Simulation summary

Task: estimate the MS-PBEl result for Nb3Ta2Mo4 in P-3m1 (remark: doubtful).
Answer: density of electronic states g(E) within roughly 0.2 eV on either side of the Fermi level 0.677 states/eV per atom

Q: What does HSE06 give for Sn2Si2CGe3 in #38 (remark: doubtful: the k-mesh, or the interpolation on it, may be too coarse)?
A: The density of electronic states g(E) within roughly 0.2 eV on either side of the Fermi level is 0.068 states/eV per atom.

Q: What does PBEsol give for MoPt2 in Immm (-3% uniaxial strain along [010])?
A: The density of electronic states g(E) within roughly 0.2 eV on either side of the Fermi level is 0.598 states/eV per atom, the mean Fermi velocity ⟨vF⟩ is 5.237 10⁵ m/s, the strain energy per atom is 11.72 meV/atom and the longitudinal stress in uniaxial tension (+) or compression (−) is -8.279 GPa.

Q: What does PBEsol give for Sc3ZnN in Pm-3m (remark: doubtful: the average over energy may be far from the value at the Fermi level itself, and can even change the other way)?
A: The density of electronic states g(E) within roughly 0.2 eV on either side of the Fermi level is 1.148 states/eV per atom.

Task: estimate the LDA result for Zr3AlC in #221 (with the lattice vectors of Ti3AlC).
Answer: density of electronic states g(E) within roughly 0.2 eV on either side of the Fermi level 0.315 states/eV per atom

Q: What does PBEsol give for CaPdCuGa in R3m?
A: The density of electronic states g(E) within roughly 0.2 eV on either side of the Fermi level is 0.451 states/eV per atom, the mean Fermi velocity ⟨vF⟩ is 7.448 10⁵ m/s, the G_Hill is 28.43 GPa, the Young's modulus E in the Hill approximation is 73.84 GPa, the C11 is 150.1 GPa and the C12 is 68.91 GPa.

Task: estimate the r²SCAN result for SnNi3Ge2 in #191.
Answer: density of electronic states g(E) within roughly 0.2 eV on either side of the Fermi level 0.587 states/eV per atom

Q: What does r²SCAN give for TiNbMoAl in P4mm?
A: The density of electronic states g(E) within roughly 0.2 eV on either side of the Fermi level is 0.466 states/eV per atom and the mean Fermi velocity ⟨vF⟩ is 2.898 10⁵ m/s.

Q: What does vdW-DF-cx give for CoGe in #62 (-2% (010) biaxial strain)?
A: The density of electronic states g(E) within roughly 0.2 eV on either side of the Fermi level is 0.813 states/eV per atom.

Q: What does HSE06 give for V2TaSn in #63 (-0.75% (001) biaxial strain)?
A: The density of electronic states g(E) within roughly 0.2 eV on either side of the Fermi level is 0.528 states/eV per atom, the strain energy per atom is 2.116 meV/atom and the direction-averaged in-plane stress σip (positive for tension) is -2.422 GPa.

Task: estimate the PBEsol result for Ti2Nb2Ru in R-3m.
Answer: density of electronic states g(E) within roughly 0.2 eV on either side of the Fermi level 1.208 states/eV per atom

Task: estimate the BLYP result for Hf5BN4 in #87.
Answer: density of electronic states g(E) within roughly 0.2 eV on either side of the Fermi level 0.269 states/eV per atom